formula  space group  system  method  isotropic ¹⁷O hyperfine constant A_iso [MHz]  ¹⁷O anisotropic HFCC A_aniso (A∥ = A_iso + 2A_aniso) [MHz]  ¹⁷O quadrupolar coupling constant CQ [MHz]  spin-up minus spin-down electron count in the atom's Voronoi cell [electrons]
monoclinic hafnium dioxide  P2₁/c  Ag-for-Hf substitution (AgHf), charge 0, spin 1/2, about C1 symmetry, nucleus: O with 1 Ag at 1.97 Å and 2 Hf at 2.09 to 2.12 Å, 2.76 Å from the atom with the most spin  PBEsol on HSE06 geometries  -5.09  -4.71  -6.68  0.028